DFT results

Compound & Space group & Method & Remark & Result \\
\hline
YGaO$_{2}$Se & P4mm & GW (G₀W₀@r2SCAN) & - & calculated lowest direct band-gap energy E$_{dir}$ 2.940 eV \\
NbPt$_{2}$ & Immm & WC & - & density of states within about 0.2 eV of the Fermi energy 0.548 states/eV per atom; average band velocity magnitude at E$_{F}$ 6.128 10⁵ m/s \\
CaZrTeO$_{6}$ & P312 & optPBE-vdW & - & compression modulus 96 GPa \\
CaFeRuGe2 & I-4m2 & HSE06 hybrid DFT & - & density of states within about 0.2 eV of the Fermi energy 0.252 states/eV per atom; spin polarization near E$_{F}$ 25.30 %; modulus of rigidity (Hill average) 61.88 GPa; aggregate Young's modulus Y (VRH) 155.7 GPa; second-order elastic constant C$_{11}$ 177.2 GPa; second-order elastic constant C$_{12}$ 74.29 GPa \\
B$_{7}$NSb$_{6}$ & I$\bar{4}$m2 & DFT (PBEsol) & - & V/N 16 Å³/atom \\
CdZnPb$_{2}$Bi$_{4}$ & I$\bar{4}$ & DFT-LDA & without LO-TO splitting & highest-frequency Γ mode without LO–TO splitting 169 cm⁻¹ \\
TiPdSn & P63/mmc & DFT (PBEsol) & - & density of states within about 0.2 eV of the Fermi energy 0.872 states/eV per atom; free-carrier plasma energy averaged over all directions 4.275 eV; ab-plane unscreened plasma frequency 2.812 eV; Drude plasma frequency for light polarized along c 6.245 eV; direction-averaged ρλ 10.15 10⁻¹⁶ Ω m²; in-plane ρλ product 21.93 10⁻¹⁶ Ω m² \\
Pd5Cu & P4/mmm & DFT (PBEsol) & - & volumetric mass density 11.74 g/cc; average distance from each atom to its closest neighbor 2.665 Å; length of lattice vector a 2.732 Å; lattice constant c 11.28 Å; mean distance between the copper site and the 12 closest atoms 2.642 Å \\